Computed values

transition-state theory on optB88-vdW//r2SCAN+rVV10 run on amorphous Al2O3 surface bearing 7.2 OH groups per nm², reaction GeH4 → GeH3* + H*, surface cell area 1.11 nm², p = 10 Pa (remark: r2SCAN+rVV10 missed its lab check on sticking probabilities; includes a surface proton's move; one patch of a glass that a learned potential made; the slab has a lower form; with estimated vibrations) finished: lg(k/s⁻¹) for the reaction starting from the adsorbed state, 250 °C = 0.4
HSE06 on r2SCAN geometries run on amorphous In-Ga oxide (In:Ga = 1:1), In atom (neighbours O at 2.05, 2.06 and 2.08 Å; nearest metal In at 3.19 Å; 1.56 Å from the defect) with the most spin in its sphere at an O vacancy holding one H (charge 0; as H on metal; the missing O was bonded to 3 In and 1 Ga; nearest metals In at 1.6 Å, Ga at 2.2 Å, In at 2.3 Å, In at 3.3 Å and Ga at 3.6 Å) (remark: not checked against measurements; a learned potential made the glass; this method's Ga and In couplings were 30 to 70% too small in two measured radicals; the isotropic part lacks core polarization; this form is never the stable one in HSE06) finished: isotropic hyperfine parameter a for In-115 = 3401 MHz, smallest-magnitude eigenvalue of the In-115 hyperfine matrix = 3296 MHz, A_mid(¹¹⁵In) (hyperfine principal value of intermediate magnitude) = 3297 MHz, largest-magnitude principal value of the ¹¹⁵In hyperfine tensor = 3611 MHz
HSE run on β-Si3N4 (P63/m), C on N's site, charge 0, spin 1/2, on the N site with 3 Si at a mean 1.73 Å, about C3h symmetry, nucleus: N with 3 Si at 1.74 Å, 2.84 Å from the atom with the most spin, mean of 2 alike finished: a_iso(¹⁴N) = 7.27 MHz, dipolar hyperfine coupling T of ¹⁴N (A∥ = A_iso + 2T) = 3.51 MHz, quadrupolar coupling constant C_Q for nitrogen-14 = -1.96 MHz, nuclear quadrupole coupling asymmetry η = 0.00, Voronoi spin population of the atom = 0.063 electrons, s-orbital spin population in the atom's PAW sphere = 0.003 electrons
r²SCAN run on rutile SnO2, interstitial sodium diffusion, path: the lowest for long-range travel along one line, charge +1 (remark: not checked against measurements) finished: migration barrier at a hydrostatic volumetric strain of -1.5% = 0.283 eV, migration barrier at a hydrostatic volumetric strain of +1.5% = 0.243 eV, diffusion barrier at -2% equibiaxial strain in the (001) plane = 0.326 eV, diffusion barrier at +2% equibiaxial strain in the (001) plane = 0.208 eV, minimum hopping barrier among orientations at ε = -1% under uniaxial stress σ ∥ [100] = 0.299 eV, minimum hopping barrier among orientations at ε = +1% under uniaxial stress σ ∥ [100] = 0.288 eV
optB88-vdW//r2SCAN+rVV10 run on bare Ru(0001) slab, reaction HfCp(NMe2)3 → C11H22HfN3* + H* (by C-H scission; HfCp(NMe2)3 = (cyclopentadienyl)tris(dimethylamido)hafnium) at a full inhibitor layer of trimethoxy(propyl)silane (bound by Si(nPr)(OMe)3 → SiC6H15O3* + ½ H2; 1.9 per nm²), simulation cell cross-section 1.57 nm² (remark: not checked against measurements; an unconfirmed saddle; the inhibitors move aside, over an unknown barrier) finished: apparent activation energy relative to the separated reactants = 0.92 eV, surface reaction barrier starting from the adsorbed state = 1.90 eV, transition-state energy difference between the inhibited and uninhibited surfaces (inhibited − uninhibited, each at its best site) = 3.10 eV
scalar-relativistic r2SCAN run on isolated neutral O–F atom pair, lowest-energy state found, separate α and β spatial orbitals finished: expectation value of S² at a separation of 0.07 Å = 0.76, expectation value of S² at a separation of 0.1 Å = 0.76, expectation value of S² at a separation of 0.125 Å = 0.77, expectation value of S² at a separation of 0.15 Å = 0.77, expectation value of S² at a separation of 0.2 Å = 0.82, expectation value of S² at a separation of 0.25 Å = 3.75
one-shot HSE06 on r2SCAN+rVV10 orbitals and geometries run on unsupported (100) slab of rutile TiO2 (space group P42/mnm) containing 6 cation layers, ε_xx = ε_yy = -2%, clean slab (remark: not checked against measurements) finished: surface energy per unit area (mean of both faces, relative to the equally strained crystal) = 0.79 J/m2
DD-PBE0 on HSE06 geometries run on wurtzite ZnO (P63mc), Cu on Zn's site next to a vacancy of Zn, charge 0, spin 3/2, about C1 symmetry, nucleus: O with 3 Zn at 2.00 to 2.01 Å, 3.89 Å from the atom with the most spin (remark: sensitive to the k-mesh) finished: isotropic part of the ¹⁷O hyperfine tensor = -17.7 MHz, ¹⁷O anisotropic HFCC A_aniso (A∥ = A_iso + 2A_aniso) = -41.8 MHz, quadrupolar coupling constant χ of oxygen-17 = -13.0 MHz, Voronoi spin population of the atom = 0.846 electrons